When interstitial Ti in α-GaN (charge +2, spin 1, about C3v symmetry, nucleus: Ga with 4 N at 1.94 to 1.97 Å, 4.08 Å from the atom with the most spin, mean of 3 alike) is calculated with hybrid DFT (HSE06) (remark: the isotropic part lacks core polarization), the principal ⁶⁹Ga hyperfine value (smallest in size) is -5.74 MHz, the principal ⁶⁹Ga hyperfine value (middle in size) is -6.01 MHz and the principal ⁶⁹Ga hyperfine value (largest in size) is -7.03 MHz.